Calculated properties

When chlorine substituting for oxygen in amorphous indium zinc oxide with In:Zn = 1:2 is calculated with DFT (r2SCAN) (remark: a learned potential made the glass; not checked against measurements; a lower hop is often missed; one hop doesn't show how mobile it is), the standard deviation across sites of the lowest single-hop activation energy of Cl, charge +1 is 0.65 eV.